First-principles data

RPBE//rev-vdW-DF2 gives the CH2C(CH)CH2* + O* → CH2C(C)CH2* + OH* step on the (10-15) surface of Ru a reaction barrier referenced to the separately adsorbed reactants of 1.68 eV.